tetragonal CrCu<sub>8</sub> [I4/mmm], (001) surface, 3.6 Å film
functional: r2SCAN
surface energy: 1.70 J/m2

UIrGa5 [P4/mmm], Si substituting for Ga (12-fold site), 1 in 20
functional: PBEsol
substitution energy E<sub>sub</sub>: -0.10 eV

tetragonal TiTaIr<sub>2</sub> [P4/mmm], (110) surface, 6.1 Å film
functional: LDA
D(E) averaged from about 0.2 eV below to about 0.2 eV above E<sub>F</sub>: 0.863 states/eV per atom

orthorhombic LaBrI<sub>2</sub> [Cmcm], 2D form, 2 layers
functional: LDA
ionization potential: 6.39 eV

tetragonal La<sub>8</sub>Ge<sub>5</sub>Sn [I-4], As<sub>Ge</sub> (site 1 of 2), 1 in 10
functional: r2SCAN+SOC
D(E) averaged from about 0.4 eV below to about 0.4 eV above E<sub>F</sub>: 0.551 states/eV per atom

hexagonal TaCrAlC [P-6m2]
functional: r2SCAN+rVV10
formation enthalpy: -0.35 eV/atom

In3Ga5Te4Se4 [Pm], P substituting for Se (site 4 of 4), 1 in 8
functional: PET-OMAD-S+D3(BJ) (machine-learned potential)
substitution energy E<sub>sub</sub>: 1.09 eV

orthorhombic CoPTe [Pmn2<sub>1</sub>], (100) surface, 9.0 Å film
functional: r2SCAN
calculated energy gap: 0.00 eV

tetragonal LaScPd<sub>2</sub> [P4/mmm], (110) surface, 11.9 Å film
functional: PBEsol
surface energy: 1.00 J/m2

trigonal Ti<sub>3</sub>Cu<sub>4</sub>Al<sub>2</sub> [P-3m1], Cd<sub>Al</sub>, 1 in 8
functional: PBEsol
D(E) averaged from about 0.4 eV below to about 0.4 eV above E<sub>F</sub>: 0.619 states/eV per atom
near-E<sub>F</sub> spin polarization: 13.83 %
net magnetic moment of the simulation cell (spin only): 4.659 μ_B
maximum atom-resolved spin moment: 0.497 μ_B

Sc3Ru2Al [P4/mmm], (101) surface, 6.1 Å film
functional: PBEsol
remark: doubtful
D(E) averaged from about 0.2 eV below to about 0.2 eV above E<sub>F</sub>: 0.812 states/eV per atom

chalcopyrite AgAlSe<sub>2</sub>, Zr<sub>Ag</sub>, 1 in 10
functional: r2SCAN
remark: doubtful: the moment doesn't fit the electron count, so bands are partly filled on this k-mesh
net magnetic moment of the simulation cell (spin only): 2.49 μ_B
maximum atom-resolved spin moment: 1.239 μ_B

orthorhombic Ti<sub>4</sub>NiAl<sub>7</sub> [Immm]
functional: PBEsol
remark: without LO-TO splitting
top zone-centre optical mode: 358 cm-1

K2SrZn2Se3S [Cm]
functional: HSE06
calculated energy gap: 2.58 eV

rhombohedral Al<sub>5</sub>PAsSb<sub>3</sub> [R3m]
functional: PBEsol
calculated largest E<sub>g</sub> near the Fermi energy: 0.335 eV
calculated highest occupied to lowest unoccupied eigenvalue gap: 0.335 eV

CaYRh4Sn2 [P-6m2], (11-20) surface, 4.4 Å film
functional: HSE06
D(E) averaged from about 0.2 eV below to about 0.2 eV above E<sub>F</sub>: 0.516 states/eV per atom